bare Si0.5Ge0.5(100), with buckled dimers (p(2×2)), Al atom (in C4H10AlO; bonded to O and C, and to Ge of the surface) of reacted AlMe2(OiPr) (split into C4H10AlO (on Ge and Si) and CH3 (on Si)), coverage 0.82 per nm² by HSE06 ΔSCF on r2SCAN+rVV10 geometries (remark: its lab check passed, but had no case like this; one random arrangement of the alloy; its calibration, in a metal, may not carry over; other products may be lower) => Al 2p3/2 binding energy (referenced to the vacuum level of the adsorbate-free surface, calibrated to one measured line) 79.12 eV